Simulation summary

- the reaction BC* → B* + C* on Mo(110): harmonic transition-state theory on RPBE//rev-vdW-DF2 log10 of the forward rate constant in s⁻¹ at 200 °C 0.6, log10 of the forward rate constant in s⁻¹ at 300 °C 2.9, log10 of the forward rate constant in s⁻¹ at 400 °C 4.4, log10(k_rev/s⁻¹) at 300 °C, per site at unit coverages 6.9
- SiH2Cl2 adsorbate on a NiSi(111) slab with Ni/Si termination and 1.9 preadsorbed C5H5 per nm², 1.54 nm² cell: r2SCAN+rVV10//rev-vdW-DF2 (remark: the same calculation in rev-vdW-DF2 missed its lab check on clean surfaces; an adsorbed state may be short-lived) adsorption energy (negative values indicate binding) -0.48 eV